With TM, we obtain for V_Ba^{0} (14-fold site) in ordered Ba0.75Sr0.25Mg [P4/mmm] (32-atom cell) a density of states within about 0.4 eV of the Fermi level of 1.066 states/eV per atom. With BEEF-vdW, we obtain for Fe substituting for In (next to 2 N) in In5NAs4 [Imm2] (1 in 15) a density of states within about 0.4 eV of the Fermi level of 0.198 states/eV per atom, a spin polarisation near the Fermi level of -6.52 %, a net spin moment of the cell of 4.486 μB and a largest spin moment on one atom of 3.429 μB. Calculations on B_i^{0} in ordered BaMg2In1.5Ga0.5 [P-4m2] (30-atom cell) with HSE06 yield a density of states within about 0.4 eV of the Fermi level of 0.467 states/eV per atom. Calculations on Ag_Au in Zn2AuY3 [P-3m1] (1 in 6) with r2SCAN yield a density of states within about 0.4 eV of the Fermi level of 0.675 states/eV per atom. Calculations on AgIr3La2Sb4 [C222] with PBEsol yield a density of states within about 0.4 eV of the Fermi level of 0.477 states/eV per atom. Calculations on Mn_Ir (site 3 of 3) in NiIr4Ca2P3 [P-4m2] (1 in 12) with HSE06 yield a density of states within about 0.4 eV of the Fermi level of 0.295 states/eV per atom, a spin polarisation near the Fermi level of -6.09 %, a net spin moment of the cell of 7.003 μB and a largest spin moment on one atom of 3.660 μB. With r2SCAN+rVV10, we obtain for V_Cr^{0} (site 1 of 3) in Cr3Ti3CN5 [P3m1] (48-atom cell) (remark: not the ground state) a density of states within about 0.4 eV of the Fermi level of 0.370 states/eV per atom, a spin polarisation near the Fermi level of 40.53 %, a net spin moment of the cell of 28.21 μB and a largest spin moment on one atom of 2.554 μB. Calculations on Ir_Ti (6-fold site) in ε-TiO (1 in 18) with HSE03 yield a density of states within about 0.4 eV of the Fermi level of 0.134 states/eV per atom. With PBEsol, we obtain for Mg_Ni^{0} in Cu2NiMg4 [R-3m] (28-atom cell) a density of states within about 0.4 eV of the Fermi level of 0.361 states/eV per atom. With HSE06, we obtain for Si_Rh^{0} (12-fold site) in Rh12Ce4Si [Im-3m] (34-atom cell) a density of states within about 0.4 eV of the Fermi level of 0.546 states/eV per atom. Calculations on Al2Pt3Ni3 [Fmmm] with r2SCAN yield a density of states within about 0.4 eV of the Fermi level of 0.523 states/eV per atom, a spin polarisation near the Fermi level of -49.87 %, a shear modulus (Hill average) of 108.0 GPa, a Young's modulus (Hill average) of 278.3 GPa, a largest spin moment on one atom of 0.590 μB and a Poisson's ratio (Hill average) of 0.289. With PBEsol, we obtain for Al_Zr^{0} (site 2 of 2) in AlZr4C2Sb [P-6m2] (32-atom cell) a density of states within about 0.4 eV of the Fermi level of 0.428 states/eV per atom. Calculations on In2ZnPd8 [C2/m] with PBEsol yield a density of states within about 0.4 eV of the Fermi level of 0.504 states/eV per atom, a shear modulus (Hill average) of 48.78 GPa, a Young's modulus (Hill average) of 133.5 GPa, a Poisson's ratio (Hill average) of 0.368, a longitudinal speed of sound in a polycrystal of 4.550 km/s and a transverse speed of sound in a polycrystal of 2.077 km/s. Calculations on Co2Ag2Cu3 [Cm] with PBEsol yield a density of states within about 0.4 eV of the Fermi level of 0.730 states/eV per atom, a spin polarisation near the Fermi level of -56.71 % and a largest spin moment on one atom of 1.649 μB. With r2SCAN, we obtain for Na_Ca in CuCaBN [P4/nmm] (1 in 8) a density of states within about 0.4 eV of the Fermi level of 0.269 states/eV per atom. Calculations on Hf_Sc (site 3 of 3) in SnPt4Sc5 [P4/mmm] (1 in 20) with OFR2 yield a density of states within about 0.4 eV of the Fermi level of 0.654 states/eV per atom. Calculations on Pb substituting for Si (8-fold site) in Nb5Si4 [P63/mcm] (1 in 16) with HSE06 yield a density of states within about 0.4 eV of the Fermi level of 0.455 states/eV per atom. With HSE03, we obtain for Nb substituting for In in Pd3In [Pm-3m] (1 in 8) a density of states within about 0.4 eV of the Fermi level of 0.462 states/eV per atom. Calculations on Y8Ca [I4/mmm] with r2SCAN+D3(BJ) yield a density of states within about 0.4 eV of the Fermi level of 1.615 states/eV per atom. Calculations on PtNi3Rh6Ir4 [P1] with r2SCAN yield a density of states within about 0.4 eV of the Fermi level of 1.327 states/eV per atom and an energy of mixing from Ir2Rh3Pt2 and Ir2Rh3Ni2 in the C2/m structure of 1.917 meV/atom. Calculations on Sb_Ni^{0} (site 2 of 3) in InNi4Ca2Sb3 [P-4m2] (30-atom cell) with LDA yield a density of states within about 0.4 eV of the Fermi level of 0.489 states/eV per atom. Calculations on Zn_Mn in NiCo5Mn2 [Cmmm] (1 in 8) with r2SCAN yield a density of states within about 0.4 eV of the Fermi level of 0.896 states/eV per atom, a spin polarisation near the Fermi level of -37.45 %, a net spin moment of the cell of 58.6 μB and a largest spin moment on one atom of 3.268 μB. Calculations on Mn_V in paramontroseite VO2 (1 in 8) with PBEsol yield a density of states within about 0.4 eV of the Fermi level of 0.519 states/eV per atom, a spin polarisation near the Fermi level of 68.54 %, a net spin moment of the cell of 9.999 μB and a largest spin moment on one atom of 2.860 μB. Calculations on Li_Ga in Ga2Mo2C [P6_3/mmc] (1 in 16) with HSE12s yield a density of states within about 0.4 eV of the Fermi level of 0.369 states/eV per atom. Calculations on a neutral Fe vacancy (site 1 of 3) in LaY2Fe9 [R-3m] (36-atom cell) with r2SCAN yield a density of states within about 0.4 eV of the Fermi level of 0.789 states/eV per atom, a spin polarisation near the Fermi level of -58.37 %, a net spin moment of the cell of 54.92 μB and a largest spin moment on one atom of 2.555 μB. Calculations on Hf_Zr^{0} in ordered Hf0.75Zr0.25Sb0.5As0.5 [P3m1] (32-atom cell) with r2SCAN yield a density of states within about 0.4 eV of the Fermi level of 0.283 states/eV per atom. With LDA, we obtain for Au_Ag (10-fold site) in Sn4Ag3 [P-1] (1 in 15) a density of states within about 0.4 eV of the Fermi level of 0.377 states/eV per atom. Calculations on Sn_Ta (site 1 of 2) in MoTa2Zr2C5 [Cm] (1 in 6) with HSE06 yield a density of states within about 0.4 eV of the Fermi level of 0.241 states/eV per atom. With WC, we obtain for Cu9Pd2Rh [P4/mmm] a density of states within about 0.4 eV of the Fermi level of 0.583 states/eV per atom. With r2SCAN+SOC, we obtain for Hf3ZrGaSi [C2] a density of states within about 0.4 eV of the Fermi level of 0.713 states/eV per atom and an energy of mixing from Zr4GaSi and Hf4GaSi in the I422 structure of 3.336 meV/atom. Calculations on Si_Al (9-fold site) in Al5NiLa3 [P31m] (1 in 15) with BEEF-vdW yield a density of states within about 0.4 eV of the Fermi level of 0.680 states/eV per atom. Calculations on Si_C (site 8 of 8) in Ti3Ta5C8 [R3m] (4.17% Si) with HSE06 yield a density of states within about 0.4 eV of the Fermi level of 0.241 states/eV per atom.